DFT results

Pt-Pd compound PtPd5 (Cmmm) / HSE06 (remark: without LO-TO splitting) / highest Γ-point phonon frequency: 221 cm^-1
barium molybdenum oxide (Ba3MoO6) (C2/m) / HSE06 (remark: without LO-TO splitting) / highest Γ-point phonon frequency: 781 cm^-1
ordered Cd0.6Hg0.4Se (R3m), -1% (10-10) biaxial strain / r²SCAN (remark: without LO-TO splitting) / highest Γ-point phonon frequency: 194 cm^-1
VSn2S2Se4 (P3m1) / r2SCAN+rVV10 (remark: without LO-TO splitting) / highest Γ-point phonon frequency: 334 cm^-1